Computed values

HSE06 hybrid DFT gives a lithium–vacancy defect pair (Li_Mg–V_Mg) in cubic magnesium oxide (MgO) (space group No. 225) (charge -1, spin 1, about C2v symmetry, nucleus: Li with 6 O at 2.08 to 2.24 Å, part of the defect, 2.22 Å from the atom with the most spin) a smallest-magnitude principal value of the ⁷Li hyperfine tensor of 0.10 MHz, a ⁷Li A-tensor eigenvalue with the second-largest absolute value of -0.48 MHz and a ⁷Li principal hyperfine coupling constant of largest magnitude of -3.46 MHz.

ωB97M-V/C-PCM//B3LYP-D4 predicts that the aqueous oxidation of the Si-Si bond of SiH2-Si on an edge of a ten-atom cage cut from silicon and capped with H, as on a (100) face (a cluster model of silicon) by H2O2 with F⁻ (3 further explicit waters, etchant at 1 mol/L, its parts already together, multistep oxidation) (remark: this method missed its lab check) has a Gibbs free energy of the reactant complex relative to the separated reactants at 25 °C of 32.7 kJ mol⁻¹, a free energy of TS1 with respect to the isolated reactants at 25 °C (Si–O formation with 2 H transfers) of 72.9 kJ mol⁻¹, a ΔG of the adduct intermediate with respect to the separate reactants at 25 °C of 62.7 kJ mol⁻¹, a Gibbs free energy of TS2 (Si–O formation, Si–Si and O–O cleavage, H transfer) relative to the separated reactants at 25 °C of 93.4 kJ mol⁻¹ and a product-complex free energy at 25 °C, referenced to the free reactants of -456.0 kJ mol⁻¹.